Simulation summary

Q: What does Boltzmann equation in r2SCAN+rVV10 give for neodymium scandium iodide (NdScI₃) (space group No. 12)?
A: The fraction of the phonon thermal conductivity carried by interband tunneling at room temperature (r2SCAN BTE) is 4.05 %, the ratio of largest to smallest principal lattice thermal conductivity at room temperature from the phonon Boltzmann equation at the r²SCAN level is 7.52, the minimum principal component of κph(300 K) from the BTE at the r²SCAN level is 0.46 W m⁻¹ K⁻¹, the mean relative phonon linewidth at room temperature (BTE, r2SCAN) is 2.20 % and the average lattice thermal conductivity at room temperature (r2SCAN+rVV10) is 1.84 W m⁻¹ K⁻¹.

Q: What does Boltzmann equation in r2SCAN give for Al₂CS (space group No. 122)?
A: The fraction of the phonon thermal conductivity carried by interband tunneling at room temperature (r2SCAN BTE) is 0.40 %, the ratio of largest to smallest principal lattice thermal conductivity at room temperature from the phonon Boltzmann equation at the r²SCAN level is 1.12, the κ_lat along the lowest-conductivity axis (T = 300 K, r²SCAN) is 62.2 W m⁻¹ K⁻¹, the mean relative phonon linewidth at room temperature (BTE, r2SCAN) is 0.29 % and the average κL at room temperature (BTE, r2SCAN) is 64.62 W m⁻¹ K⁻¹.

Task: estimate the r²SCAN result for the (101̄4) facet of strontium magnesium silicide (Sr₃MgSi₈) (space group No. 155).
Answer: surface energy σ 0.8 J/m²

Task: estimate the r2SCAN, with independent particles result for scandium zirconium nitride (Sc₇ZrN₈) (space group No. 225).
Answer: 248 nm k value of the film 1.10 and refractive index n of the film at 248 nm 2.60